Relaxed structures from a DFT study of these cases:
- interstitial Br in RuAl (Pm-3m)
- a neutral Al vacancy in RuAl (Pm-3m); reconstructed, with one Ru atom moved from its own site to a site of Al
- Br trapped at a vacancy of Al in RuAl (Pm-3m)
- a neutral Ru vacancy in RuAl (Pm-3m)
- Br trapped at a vacancy of Ru in RuAl (Pm-3m)
- Br migration by the interstitial mechanism in RuAl (Pm-3m)

They can include metastable forms, forms that only their symmetry keeps from distorting, and reference structures, such as a clean host or a free molecule. Many lattices were held, and may come from another functional. Learned potentials proposed many of the starting structures, and made any amorphous part.

A supercell (54 Al, 1 Br and 54 Ru atoms), relaxed in r2SCAN:
109
Lattice="8.9562 0 8.9562 0 8.9562 8.9562 -8.9562 0 8.9562" pbc="T T T"
Ru -2.957 0.005 2.985
Al -1.505 1.493 4.553
Al 1.498 1.493 5.191
Ru -0.051 3.043 6.047
Al -4.46 1.493 7.438
Al -1.498 1.493 7.489
Al 4.497 1.493 7.489
Al -1.512 4.504 7.49
Al 1.499 4.49 7.489
Al 1.5 1.493 7.65
Ru -2.968 2.99 8.948
Ru 0.002 5.96 8.949
Ru -0.01 3.002 8.992
Ru 3.009 3.002 8.992
Ru -2.979 5.971 8.952
Al -7.458 1.493 9.736
Al -4.451 1.493 10.374
Al 7.451 1.493 10.374
Al -4.426 4.524 10.398
Al -1.531 7.419 10.398
Al 1.5 7.445 10.375
Al -1.497 1.493 10.46
Al 1.499 1.493 10.465
Al 4.497 1.493 10.46
Al -1.492 4.485 10.469
Al 1.5 4.49 10.46
Al 4.491 4.485 10.469
Ru -2.999 0.005 11.941
Br -7.454 1.493 11.942
Ru -2.999 2.981 11.941
Ru 0.004 2.99 11.941
Ru 2.996 2.989 11.942
Ru 6 2.98 11.941
Ru -5.815 3.132 11.941
Ru -5.969 5.95 11.941
Ru -2.977 5.972 11.941
Ru 0.012 5.994 11.941
Ru 2.987 5.992 11.942
Ru -0.141 8.811 11.942
Al -1.498 1.493 13.423
Al 1.499 1.493 13.418
Al 4.497 1.493 13.423
Al -1.492 4.485 13.414
Al 1.5 4.49 13.423
Al 4.491 4.485 13.414
Al -4.465 7.457 13.414
Al -4.451 1.492 13.509
Al -7.456 4.497 13.508
Al -4.426 4.524 13.484
Al 7.425 4.523 13.485
Al -1.531 7.419 13.485
Al 1.5 7.445 13.508
Al 4.53 7.418 13.484
Ru -2.968 2.99 14.934
Ru -0.01 3.002 14.891
Ru 3.009 3.002 14.89
Ru 5.966 2.99 14.935
Ru -8.954 5.982 14.934
Ru -5.96 5.982 14.934
Ru -2.979 5.971 14.931
Ru 0.002 5.96 14.934
Ru 2.996 5.96 14.934
Ru 5.977 5.971 14.931
Ru -5.948 8.94 14.89
Ru -2.99 8.952 14.935
Ru -5.907 3.042 15.002
Ru -0.051 8.899 15.003
Ru 3.049 8.9 15.002
Al 1.499 1.493 16.233
Al -1.498 1.493 16.394
Al -4.446 4.504 16.446
Al -1.512 4.504 16.393
Al 1.5 4.49 16.394
Al 4.51 4.504 16.393
Al -4.447 7.438 16.393
Al -1.512 7.438 16.446
Al 4.51 7.438 16.446
Al 7.445 7.438 16.393
Al -7.457 7.452 16.394
Al 1.5 7.452 16.445
Ru -0.051 3.043 17.836
Ru 3.049 3.042 17.837
Ru -5.907 8.9 17.837
Ru 8.906 8.899 17.836
Ru -2.99 2.99 17.905
Ru -5.96 5.96 17.905
Ru -2.979 5.971 17.909
Ru 0.002 5.982 17.905
Ru 2.996 5.982 17.905
Ru -0.01 8.94 17.948
Ru 3.009 8.94 17.948
Ru -2.968 8.952 17.905
Ru 5.966 8.952 17.905
Al 1.5 4.497 19.331
Al -1.531 4.523 19.354
Al -4.426 7.418 19.355
Al -1.492 7.457 19.425
Al 1.499 7.452 19.416
Al 4.491 7.457 19.425
Ru -0.141 3.131 20.898
Ru 0.012 5.949 20.898
Ru -2.977 5.97 20.898
Ru -5.815 8.81 20.898
Ru 0.004 8.952 20.898
Ru 2.996 8.953 20.898
Al -1.492 7.457 22.37
Al 1.5 7.452 22.379
Ru -0.01 8.94 23.847
Ru -2.968 8.952 23.891

A supercell (54 Al, 1 Br and 54 Ru atoms), relaxed in r2SCAN:
109
Lattice="8.9562 0 8.9562 0 8.9562 8.9562 -8.9562 0 8.9562" pbc="T T T"
Ru -0.002 0.001 0.003
Ru -2.966 0 2.999
Ru -0.117 0 3.006
Al -1.523 1.525 4.51
Al 1.297 1.855 4.682
Ru -3.001 0.001 5.982
Ru -0.027 0 5.994
Ru 2.934 0 5.969
Ru 0.048 5.954 6.003
Ru -0.105 3.068 6.062
Al -4.481 1.494 7.448
Al -1.515 1.457 7.49
Al 1.469 1.508 7.477
Al 4.483 1.48 7.458
Al -1.492 4.55 7.488
Al 1.501 4.457 7.46
Ru 2.979 0.001 8.932
Ru 5.961 0.001 8.947
Ru -2.929 3.072 8.871
Ru 2.943 5.912 8.889
Ru -0.008 5.958 8.938
Ru -5.951 0.001 8.99
Ru -3.023 0.001 9.044
Ru 0.01 0.001 8.975
Ru 0.017 3.009 8.95
Ru 2.99 2.972 8.961
Ru 5.952 2.964 8.964
Al -4.424 1.829 10.175
Al -7.521 1.57 10.338
Al 1.434 7.387 10.338
Al 1.504 1.497 10.447
Al 7.443 1.504 10.427
Al -1.466 1.59 10.358
Al -1.514 7.453 10.427
Al 4.472 1.473 10.463
Al -4.478 4.499 10.45
Al -1.496 4.482 10.455
Al 1.501 4.481 10.461
Al 4.478 4.459 10.451
Ru -4.806 0.008 11.539
Ru -0.08 0 11.936
Ru 2.968 0.001 11.943
Ru -5.95 2.917 11.921
Ru -2.966 2.957 11.936
Ru 0.022 2.978 11.933
Ru 2.987 2.998 11.942
Ru 5.964 2.99 11.943
Ru -5.969 5.96 11.942
Ru -2.993 5.968 11.942
Ru -0.023 5.96 11.919
Ru 3.006 6.043 11.923
Br 2.172 8.954 12.598
Al 1.495 1.489 13.431
Al 4.476 1.494 13.428
Al -7.461 4.499 13.419
Al -4.475 4.469 13.419
Al -1.499 4.458 13.414
Al 1.495 4.458 13.419
Al 4.481 4.488 13.419
Al 7.458 4.498 13.415
Al -4.48 7.463 13.429
Al -1.524 7.432 13.467
Al -4.379 1.615 13.573
Al -1.422 1.635 13.561
Al 1.294 7.1 13.639
Al 4.579 7.342 13.571
Ru -2.947 0 14.903
Ru 0.013 0 14.93
Ru 2.988 0.001 14.919
Ru 2.986 2.984 14.915
Ru 5.962 2.998 14.931
Ru -5.97 5.973 14.916
Ru -2.995 5.959 14.932
Ru -5.957 3.006 14.951
Ru -2.97 3.024 14.974
Ru 0.047 3.003 14.959
Ru -0.107 5.888 15.019
Ru 5.986 5.933 14.974
Ru 2.999 5.952 14.951
Al -1.484 1.486 16.429
Al 1.502 1.47 16.419
Al -1.493 4.407 16.446
Al -4.491 4.468 16.417
Al 1.5 4.501 16.415
Al 4.466 4.489 16.417
Al 1.469 7.449 16.433
Al -7.454 7.487 16.419
Al -4.481 7.463 16.406
Al -1.516 7.5 16.447
Al 4.483 7.478 16.414
Al 7.472 7.471 16.429
Ru 2.941 3.047 17.843
Ru -2.931 5.886 17.83
Ru -0.008 2.999 17.894
Ru 0.016 5.948 17.906
Ru 2.99 5.986 17.917
Ru 5.953 5.994 17.92
Al -4.422 7.133 19.138
Al -1.465 7.366 19.314
Al -1.496 4.475 19.411
Al 1.501 4.476 19.417
Al 1.503 7.46 19.403
Al 4.472 7.484 19.419
Ru -0.022 2.995 20.875
Ru -2.964 5.998 20.894
Ru 0.022 5.978 20.889
Ru -2.558 8.954 21.03
Al 1.495 7.468 22.387
Al -1.421 7.321 22.518

A supercell (53 Al, 1 Br and 54 Ru atoms), relaxed in r2SCAN:
108
Lattice="8.9562 0 8.9562 0 8.9562 8.9562 -8.9562 0 8.9562" pbc="T T T"
Ru 0.028 0.029 3.014
Ru 2.96 0.026 3.011
Ru 0.024 2.961 3.01
Al -1.614 1.493 4.479
Br 1.49 1.49 4.479
Ru 0.024 0.025 5.948
Ru 2.956 0.03 5.943
Ru 0.03 2.955 5.942
Ru 2.962 2.962 5.949
Ru -5.97 -0.001 5.972
Al -4.48 1.493 7.463
Al -1.491 1.493 7.461
Al 4.477 1.492 7.461
Al -1.49 4.475 7.46
Al 1.492 4.477 7.461
Al 1.493 1.493 7.583
Ru -2.986 0.003 8.957
Ru 5.971 0.003 8.957
Ru -5.962 2.995 8.955
Ru -2.986 2.983 8.957
Ru -0.009 2.995 8.959
Ru 2.995 2.995 8.959
Ru 5.971 2.983 8.957
Ru -2.986 5.971 8.957
Ru 0.002 5.971 8.957
Ru 2.982 5.971 8.957
Ru -0.01 8.947 8.955
Al -7.464 1.492 10.331
Al -1.496 4.481 10.446
Al 4.481 4.482 10.446
Al -4.48 1.493 10.453
Al -1.491 1.493 10.451
Al 1.493 1.493 10.452
Al 4.476 1.492 10.451
Al 7.465 1.493 10.453
Al -4.481 4.475 10.454
Al 1.492 4.476 10.451
Al -1.491 7.466 10.453
Al 1.492 7.465 10.453
Ru 0 0 11.942
Ru 2.986 0 11.942
Ru -2.983 2.995 11.933
Ru -0.001 2.986 11.942
Ru 2.986 2.986 11.941
Ru 5.967 2.996 11.933
Ru -2.986 5.971 11.946
Ru -0.01 5.968 11.933
Ru 2.995 5.967 11.933
Ru 5.971 5.971 11.947
Ru -6 2.956 11.971
Al -4.359 1.493 13.435
Al -1.489 1.493 13.435
Al 1.493 1.493 13.435
Al 4.474 1.493 13.435
Al -4.481 4.475 13.435
Al -1.491 4.476 13.435
Al 1.493 4.474 13.435
Al 4.476 4.476 13.435
Al 7.467 4.475 13.436
Al -7.464 4.598 13.435
Al 1.492 7.342 13.434
Al -4.481 7.466 13.435
Al -1.49 7.466 13.435
Al 4.475 7.467 13.435
Ru -0.001 -0.001 14.929
Ru -2.982 2.995 14.937
Ru -0.001 2.986 14.929
Ru 2.986 2.986 14.929
Ru 5.967 2.995 14.937
Ru -5.961 5.975 14.937
Ru -2.986 5.971 14.924
Ru -0.01 5.967 14.938
Ru 2.995 5.968 14.937
Ru 5.971 5.971 14.924
Ru 8.946 5.974 14.937
Ru -2.989 8.946 14.937
Ru 5.973 8.947 14.937
Al -1.491 1.492 16.419
Al 1.493 1.493 16.418
Al -4.48 4.476 16.417
Al -1.497 4.482 16.424
Al 1.493 4.476 16.419
Al 4.481 4.482 16.424
Al -7.464 7.466 16.419
Al -4.475 7.46 16.424
Al -1.492 7.465 16.418
Al 1.493 7.465 16.417
Al 4.476 7.466 16.416
Al 7.46 7.46 16.424
Ru -0.01 2.995 17.911
Ru -2.986 5.971 17.914
Ru 0.003 5.971 17.913
Ru 2.982 5.971 17.913
Ru -5.961 8.947 17.911
Ru -0.01 8.946 17.915
Ru 2.995 8.947 17.915
Al -1.491 4.476 19.409
Al 1.493 4.477 19.409
Al -4.48 7.466 19.41
Al -1.496 7.461 19.403
Al 1.493 7.466 19.407
Al 4.481 7.46 19.402
Ru -0.01 5.975 20.889
Ru 2.995 5.974 20.889
Ru -2.982 8.947 20.889
Ru 5.968 8.946 20.889
Al -1.491 7.466 22.391
Al 1.493 7.468 22.391

A supercell (54 Al, 1 Br and 53 Ru atoms), relaxed in r2SCAN:
108
Lattice="8.9562 0 8.9562 0 8.9562 8.9562 -8.9562 0 8.9562" pbc="T T T"
Ru -2.979 0.002 2.981
Ru 0.001 0.001 2.957
Ru 2.981 0.001 2.982
Ru 0.001 2.981 2.981
Al -1.499 1.5 4.478
Al 1.5 1.5 4.478
Ru -5.976 0.001 5.975
Ru -2.978 0.001 5.976
Ru 0.001 0.001 5.954
Ru 2.979 0.001 5.976
Ru -2.98 2.981 5.976
Ru 0.001 2.979 5.976
Ru 2.981 2.981 5.976
Al -4.477 1.5 7.462
Al -1.485 1.486 7.474
Al 1.486 1.486 7.474
Al 4.478 1.5 7.462
Al -1.499 4.478 7.462
Al 1.5 4.478 7.462
Ru -6 0 8.956
Ru -3.001 0 8.956
Ru 0.001 0 8.957
Ru 3.002 0 8.956
Ru 6.001 0 8.956
Ru -5.976 2.981 8.956
Ru -2.978 2.979 8.956
Ru 0 3.002 8.956
Ru 2.978 2.978 8.956
Ru -2.979 5.977 8.956
Ru 0.001 6.001 8.957
Ru 2.98 5.977 8.956
Br 0.001 8.951 8.958
Al -1.485 1.486 10.439
Al 1.486 1.486 10.439
Al -4.477 4.479 10.43
Al 4.479 4.478 10.43
Al -4.477 1.5 10.45
Al 4.478 1.5 10.45
Al -1.499 4.478 10.451
Al 1.5 4.478 10.451
Al -7.346 1.61 10.56
Al 7.347 1.611 10.56
Al -1.609 7.346 10.562
Al 1.611 7.346 10.562
Ru -2.978 0.001 11.937
Ru 2.979 0.001 11.937
Ru -2.98 2.981 11.937
Ru 0 2.979 11.937
Ru 2.981 2.98 11.936
Ru 0.001 5.976 11.938
Ru 0.001 0 11.959
Ru -5.935 3.021 11.977
Ru 5.936 3.021 11.978
Ru -3.021 5.935 11.979
Ru 3.022 5.935 11.978
Al -4.477 1.481 13.435
Al -1.499 1.5 13.435
Al 1.5 1.5 13.435
Al 4.479 1.481 13.434
Al -7.475 4.478 13.434
Al -4.477 4.478 13.435
Al -1.48 4.479 13.435
Al 1.481 4.478 13.435
Al 4.479 4.478 13.434
Al 7.476 4.478 13.434
Al -4.477 7.477 13.434
Al -1.499 7.457 13.434
Al 1.501 7.457 13.434
Al 4.479 7.477 13.434
Ru -2.979 0.001 14.932
Ru -3.02 3.022 14.892
Ru 0.001 2.981 14.932
Ru 3.022 3.022 14.891
Ru -5.935 5.936 14.891
Ru 5.936 5.936 14.891
Ru -8.955 5.976 14.93
Ru -2.98 5.977 14.932
Ru 0.001 5.979 14.932
Ru 2.982 5.977 14.931
Ru 0.001 0.001 14.955
Al -1.609 1.61 16.309
Al 1.61 1.61 16.309
Al -7.346 7.347 16.308
Al 7.347 7.347 16.307
Al -4.478 4.479 16.439
Al -1.499 4.48 16.418
Al 1.501 4.48 16.418
Al 4.479 4.479 16.439
Al -4.477 7.457 16.418
Al -1.485 7.471 16.43
Al 1.487 7.471 16.43
Al 4.478 7.457 16.418
Ru -2.979 2.981 17.912
Ru 0.001 2.958 17.913
Ru -2.978 5.979 17.913
Ru 0.001 5.955 17.913
Ru 2.98 5.979 17.913
Al -1.499 4.48 19.407
Al 1.501 4.48 19.408
Al -4.477 7.457 19.407
Al -1.485 7.471 19.395
Al 1.487 7.471 19.395
Al 4.478 7.457 19.408
Ru -2.98 5.976 20.894
Ru 0.001 5.978 20.893
Ru 2.982 5.976 20.894
Al -1.499 7.457 22.391
Al 1.501 7.457 22.391
